Computed values

## Sc3MnCo2 [P4/mmm]
r²SCAN results
Sc 3d electron count per atom (filled states): 2.0
centre of gravity of the occupied Sc 3d states with respect to the Fermi energy: -1.73 eV
Mn 3d electron count per atom (filled states): 5.4
centre of gravity of the occupied Mn 3d states with respect to the Fermi energy: -3.67 eV
Co 3d electron count per atom (filled states): 7.9
centre of gravity of the occupied Co 3d states with respect to the Fermi energy: -1.91 eV